Compound  Space group  Theory  Remark  In2PSb–Al2PSb mixing energy (Cm endmembers as reference) [meV atom⁻¹]
AlInPSb  Cm  DFT (PBEsol)  doubtful: it includes the strain energy of another functional's geometry  17.35